Calculated properties

## cuprite Cu$_{2}$O(110) with a fcc Ag(110) overlayer, lattice match 2
r2SCAN+rVV10 results
remark: this method failed a lab check: work of separation
interfacial work of separation: 1.75 J m-2

## Fd-3m Ca2Ta2O7(110) on Fm-3m CaF2(110)
r2SCAN+rVV10 with HSE06 band edges results
barrier height for holes going from Ca$_{2}$Ta$_{2}$O$_{7}$ to CaF$_{2}$: 3.62 eV
barrier height for electrons going from CaF$_{2}$ to Ca$_{2}$Ta$_{2}$O$_{7}$: -2.16 eV

## tetragonal HfO$_{2}$(101) with a hexagonal Ta$_{3}$AlC$_{2}$(0001) overlayer
r2SCAN+rVV10 results
remark: this method failed a lab check: work of separation
interfacial work of separation: 2.19 J m-2

## bilayer with HfSe$_{2}$ on top of PdSe$_{2}$
r2SCAN+rVV10 with HSE06 band edges results
remark: this method failed a lab check: barrier for holes
barrier height for holes going from PdSe$_{2}$ to HfSe$_{2}$: -0.110 eV

## sillenite Bi$_{12}$GeO$_{20}$(100) with a fcc Al(100) overlayer
r2SCAN+rVV10 results
smallest cross-interface atomic separation: 1.71 Å
interface dipole: 0.632 eV

## hexagonal WSe$_{2}$(0001) with a tetragonal AgAlSe$_{2}$(101) overlayer
r2SCAN+rVV10 results
interfacial work of separation: 0.267 J m-2
smallest cross-interface atomic separation: 3.02 Å
interface dipole: 0.244 eV

## hexagonal GaS(0001) on top of rhombohedral Al$_{2}$O$_{3}$(0001)
r2SCAN+rVV10 with HSE06 band edges results
barrier height for holes going from GaS to Al$_{2}$O$_{3}$: 1.01 eV
barrier height for electrons going from Al$_{2}$O$_{3}$ to GaS: -4.91 eV

## cubic InP(110) with a cubic Xe(110) overlayer
r2SCAN+rVV10 results
interfacial work of separation: 0.232 J m-2
smallest cross-interface atomic separation: 3.48 Å
interface dipole: -0.682 eV